Calculations on CsNaH4N2 in Pm with rMS-RPBEl (remark: doubtful) yield a directional harmonic mean hole mass ⟨1/mh*⟩⁻¹ of 1.365 m_e.
Calculations on AgInSe₂O₈ in C2/m with r2SCAN meta-GGA (remark: doubtful) yield a directional harmonic mean hole mass ⟨1/mh*⟩⁻¹ of 3.275 m_e.
With rev-vdW-DF2, we obtain for Al₃GaTeSe₂S in Pm a directional harmonic mean hole mass ⟨1/mh*⟩⁻¹ of 0.452 m_e.
Calculations on Ca2ZnO3 in Immm with r2SCAN meta-GGA yield a directional harmonic mean hole mass ⟨1/mh*⟩⁻¹ of 1.908 m_e.
Calculations on InGa₃Al₂Sb₆ in Pmm2 with TASK yield a directional harmonic mean hole mass ⟨1/mh*⟩⁻¹ of 0.145 m_e.
Calculations on AgCuCdSiS₄ in I4̄ with GGA-PBEsol yield a directional harmonic mean hole mass ⟨1/mh*⟩⁻¹ of 0.443 m_e, a G_Hill of 23.87 GPa, a VRH Young's modulus of 64.94 GPa, a c11 of 101.4 GPa and a c12 of 70.82 GPa.
With TASK, we obtain for Mg₂AgAlS₄ in I4̄2m a directional harmonic mean hole mass ⟨1/mh*⟩⁻¹ of 2.017 m_e.
Calculations on CdV2O6 in Amm2 with r2SCAN meta-GGA (remark: doubtful) yield a directional harmonic mean hole mass ⟨1/mh*⟩⁻¹ of 2.001 m_e.